According to DFT (PBE), ThCo2Ge2 in I4/mmm has a site magnetic moment (max.) of 0.69 Bohr magnetons, a spontaneous magnetization of 0.18 T, a magnitude of the spin polarization at the Fermi level of 21 % and an energetic preference for ferromagnetism over the lowest-lying alternative ordering of 9 meV per magnetic atom.

According to r2SCAN+rVV10, NaTiCl4 in P2_1/c, No. 14 has a ΔE_f of -2.0 eV/atom.

At the r2SCAN meta-GGA level, Ag5Zn2Fe3O10 in C2/m, No. 12 shows a net magnetization of 0.7 Bohr magnetons per atom.

At the r2SCAN meta-GGA level, Cs3NbO2(O2)2 in P2, No. 3 shows a calculated smallest direct band-gap energy E_g,dir of 3.48 eV.

According to r2SCAN+rVV10, MnC3Se in P-3m1 has a density ρ of 3.59 g cm⁻³, an energy above the convex hull of competing phases of 39 meV atom⁻¹, an E_coh of 6.19 eV/atom and a density of states at the Fermi level of 0.00 per eV per atom.

At the r2SCAN+rVV10 level, KNaSc2Te4 in R-3m shows a net magnetization of 0.0 Bohr magnetons per atom.

According to r2SCAN meta-GGA, Mn4Si in Immm has a mean atomic volume of 13 A^3/atom.

At the r2SCAN+rVV10 level, YBiUO6 in P3m1, No. 156 shows a mean atomic volume of 13 A^3/atom.

At the r2SCAN meta-GGA level, SiONH in Pna21 shows a mean atomic volume of 11 A^3/atom.

According to r2SCAN+D4, ordered CI2.5Cl4.5 in P1, No. 1 has a density ρ of 3.04 g cm⁻³ and an energy above the convex hull of competing phases of 102 meV atom⁻¹.

At the r2SCAN meta-GGA level, cubic rubidium hexafluorogermanate in Fm-3m, No. 225 shows a ΔE_f of -3.0 eV/atom.

At the r2SCAN meta-GGA level, In2Bi in R-3m, No. 166 shows a ΔE_f of 0.0 eV/atom.

At the vdW-DF3-opt2 level, BiGaO3 in Cm, No. 8 shows a density ρ of 8.25 g cm⁻³ and an energy above the convex hull of competing phases of 10 meV atom⁻¹.

At the DFT (PBE) level, Dy4Ni2InGe4 in C2/m, No. 12 (remark: 4f moments left out) shows a net magnetization of 0.0 Bohr magnetons per atom.

At the DFT (PBE) level, MgAuGa in P-62m, No. 189 shows a shear modulus of 28 GPa and an E of 75 GPa.

According to r2SCAN meta-GGA, LaOF in P-62m has a density ρ of 6.60 g cm⁻³, an energy above the convex hull of competing phases of 130 meV atom⁻¹ and an E_coh of 6.58 eV/atom. Measurements on LaOF (phase not stated) find a density of 6.02 g/cm³.